Calculated properties

Task: estimate the GGA-PBE result for Re11Pd2Al7 (P4/mmm).
Answer: mass per unit volume 14.01 g cm⁻³, E_hull (compound itself excluded from the hull) 41 meV per atom, crystal binding energy relative to isolated atoms 6.21 eV atom⁻¹ and N(EF) 0.48 per eV per atom

Task: estimate the r2SCAN+rVV10 result for Cs2FeO4 (P-3m1).
Answer: formation enthalpy -1.6 eV atom⁻¹

Task: estimate the r2SCAN+U result for FeSiF6 (P-1, triclinic) (remark: the magnetic order is undecided).
Answer: site magnetic moment (max.) 3.52 μ_B, saturation magnetization 0.00 T and min(E_non-FM) − EFM -0.4 meV per magnetic atom

Task: estimate the r2SCAN+U result for MnAs2O6 (P42/mnm, tetragonal).
Answer: site magnetic moment (max.) 3.97 μ_B, saturation magnetization 0.00 T, magnitude of the spin polarisation P at the Fermi energy 0.0 % and min(E_non-FM) − EFM -14 meV per magnetic atom

Q: What does r2SCAN meta-GGA give for K2GeO2S (C2/m, monoclinic)?
A: The net spin moment is 0.0 Bohr magnetons per atom.

Task: estimate the r2SCAN+U result for Rb9Ni8O17 (P1).
Answer: volume 20 Å3/atom

Task: estimate the r2SCAN meta-GGA result for Mn2CoPt (Fm-3m, cubic).
Answer: net spin moment 2.3 Bohr magnetons per atom

Q: What does HSEsol give for LuGeCl7 (R-3)?
A: The formation enthalpy is -1.7 eV atom⁻¹.